Simulation summary

Mg3MnO4 [Pmmm, orthorhombic], (010) plane strained biaxially by -0.8%
functional: r2SCAN
volume per atom: 10 Å3/atom